First-principles data

DFT (r2SCAN) run on YF3 (space group P-3c1), (0001) surface, ending in 3 F over F finished: surface energy = 0.63 J/m2